{"formula": "In1 P1 S1 Se3", "sg": "P1", "xc": "PET-OMAD-S (machine-learned potential)", "bulk modulus B_0 [GPa]": 19}
{"formula": "stannite copper zinc silicon sulfide", "sg": "I-42m", "xc": "PBEsol", "bulk modulus B_0 [GPa]": 92}
{"formula": "Mg1 N2 Rh2 Zn1", "sg": "P4/mmm", "xc": "r2SCAN", "bulk modulus B_0 [GPa]": 171}
{"formula": "ilmenite CdSnO3", "sg": "R-3", "xc": "PET-OMAD-S (machine-learned potential)", "bulk modulus B_0 [GPa]": 139, "experiment": "CdSnO3 (phase not stated): bulk modulus 185 GPa"}
{"formula": "AgLaY", "sg": "Cmcm", "xc": "PBEsol", "bulk modulus B_0 [GPa]": 46}
{"formula": "Ga2Ge2TeS", "sg": "P2/m", "xc": "r2SCAN+rVV10", "bulk modulus B_0 [GPa]": 35}
{"formula": "Hf2 N6 Ta1 Zr3", "sg": "R32", "xc": "PBEsol", "bulk modulus B_0 [GPa]": 284}
{"formula": "Mg3 O8 Ti2 Zn1", "sg": "R-3m", "xc": "PBEsol", "bulk modulus B_0 [GPa]": 165}